Simulation summary

Calculations on SrLi2Na2P2(11-20) in R-3m (6.6 Å thick film) with DFT (PBEsol) yield a surface energy per unit area of 0.75 J m-2. With PET-OMat-S (machine-learned potential), we obtain for Cu2PdPt(1 1 0) in Fm-3m (8.4 Å thick film) a surface energy per unit area of 1.50 J m-2. Calculations on AuNiTi2(1 1 0) in P4mm (8.9 Å thick film) with DFT (PBEsol) yield a surface energy per unit area of 1.78 J m-2. Calculations on CrWNb2C2(1 1 0) in P4mm (11.1 Å thick film) with HISS (remark: doubtful: it includes the strain energy of another functional's geometry) yield a surface energy per unit area of 2.48 J m-2.